Calculations on ZnTaVO6 (space group #1) (+3% biaxial strain in the (001) plane) with DFT-PBEsol yield a lattice constant a of 3.850 Å, a lattice parameter b of 5.479 Å, a unit cell dimension c of 6.727 Å, a density of 4.862 g/cc, an average nearest-neighbor distance of 1.793 Å and a minimum distance from Zn to its nearest neighbors of 1.897 Å.

With DFT-r2SCAN, we obtain for coloradoite (HgTe) a lattice constant a of 6.574 Å, a density of 7.674 g/cc, an average nearest-neighbor distance of 2.846 Å and an average distance from Hg to its 4 nearest neighbors of 2.846 Å. In the lab, it shows a = 6.41 Å (zincblende (B3)) and a density of 8.079 g/cm³ (single crystal, 290 K).